{"compound": "intermetallic CaMg9Au2", "space_group": "I4_1/amd", "method": "r2SCAN", "ρ_calc [g/cm^3]": 4.07, "energy above the convex hull of competing phases [meV/atom]": 39, "cohesive energy of the solid [eV/atom]": 2.31, "DOS(EF) [per eV per atom]": 0.44}
{"compound": "Sr5Sb2O2", "space_group": "Ima2", "system": "B on Sb's site", "method": "the study of a defect (r2SCAN+rVV10, against HSE06's band edges)", "defect formation energy (DFE) with EF at the center of the band gap, under defect-favoring growth conditions [eV]": 2.26, "defect formation energy E_f (most stable site, EF at mid-gap, growth conditions favoring the defect) [eV]": 2.26}
{"compound": "Mn2Ni5Ge", "space_group": "Pbam", "method": "r2SCAN", "volume per atom [Å³/atom]": 11.6}
{"compound": "half-Heusler TiNiSn", "method": "r2SCAN+rVV10", "net spin moment [μ_B/atom]": 0.00}
{"compound": "B2 CoAl (1 1 0)", "space_group": "Pm-3m", "method": "PET-MAD", "adsorption energy of intact CH4 from a machine-learned potential, with geometries optimized by the same potential [eV]": -0.05}
{"compound": "UMoO5 (uranium molybdenum oxide)", "space_group": "Pcca", "system": "neutral O monovacancy (V_{O}), O-rich conditions", "method": "r2SCAN+U", "defect formation energy [eV]": 2.82}
{"compound": "Ni5Rh6", "space_group": "P-1", "method": "r2SCAN+rVV10", "B0 [GPa]": 235}
{"compound": "α-MnMoO4", "method": "r2SCAN+U+rVV10", "ρ_calc [g/cm^3]": 4.19, "energy above the convex hull of competing phases [meV/atom]": 48, "experimental value": "density 4.05 g/cm³ (monoclinic, 298 K)"}
{"compound": "Ba3Pd2Sn2", "space_group": "Pbcm", "method": "r2SCAN", "ρ_calc [g/cm^3]": 6.58, "energy above the convex hull of competing phases [meV/atom]": 20, "cohesive energy of the solid [eV/atom]": 3.75, "DOS(EF) [per eV per atom]": 0.41}
{"compound": "intermetallic La8MnIr24Ga15", "space_group": "Cmm2", "system": "spin polarization neglected", "method": "r2SCAN", "E_f [eV/atom]": -0.71}
{"compound": "PbIn2O5", "space_group": "Pnma", "system": "no spin", "method": "r2SCAN", "E_f [eV/atom]": -1.43}
{"compound": "Cd2Si2AsP3 (0 0 1)", "space_group": "C2", "method": "r2SCAN+rVV10", "remark": "perhaps lowered by a distortion", "specific surface energy [J/m²]": 0.98}
{"compound": "Sm2GaTe (samarium gallium telluride)", "space_group": "Cmcm", "system": "neutral Ga monovacancy (V_{Ga})", "method": "r2SCAN", "remark": "4f moments left out", "net moment change per monovacancy (ΔM_vac) [μB]": -1.27}
{"compound": "KPtN (potassium platinum nitride)", "space_group": "P4_2/mmc", "method": "r2SCAN", "volume per atom [Å³/atom]": 20.6}
{"compound": "gamma-eucryptite (LiAlSiO4)", "method": "r2SCAN", "B0 [GPa]": 61}
{"compound": "intermetallic UFeGa5", "space_group": "P4/mmm", "method": "r2SCAN", "largest atomic magnetic moment [μB]": 2.26, "volume magnetization μ0M [T]": 0.00, "magnitude of the spin polarisation P at the Fermi energy [%]": 0.00, "energy of the lowest non-ferromagnetic order relative to the ferromagnetic state [meV per magnetic atom]": -214}